First-principles data

Compound; System; Theory; Remark; Result
thiophene adsorbed on bare NiSi(010), in the setting Pnma, whose b is the shortest axis; non-dissociative adsorption, θ = 0.89 nm⁻²; rev-vdW-DF2; "not checked against measurements; may include a relaxation of the slab itself; the thin slab distorts; the surface is metastable, as it has a lower form"; Ead (negative values indicate attraction to the surface) -1.96 eV
the aqueous conversion of [Ga(C2H8N2)2(H2O)2]³⁺ (octahedral, singlet, ligand bound by 4 amine N) to [Ga(C2H8N2)(C2H9N2)(OH)(H2O)]³⁺ (trigonal bipyramidal, singlet, ligand bound by 3 amine N, protonated at amine N); "balanced by liquid water; ligand, in any protonation state: ethylenediamine"; PBE0-D3(BJ)/SMD//B3LYP-D4 with no outer waters; not checked against measurements; ΔG° at 25 °C 16.4 kJ/mol
the reaction MoO2Cl2* → MoO2Cl* + Cl* on Mo(321); -; optB88-vdW//rev-vdW-DF2; this method puts whole depositions too far uphill; ΔE of reaction with adsorbates at infinite separation -0.68 eV
In2O3 in the amorphous phase; O atom (bonded to 4 In at 2.15 to 2.24 Å) (the lower in coupling of 2 such), defect-free, melt-quenched sample 3; HSE06 on r2SCAN geometries; "such values missed their lab check; a learned potential made the glass"; ¹⁷O QCC (C_Q) -3.10 MHz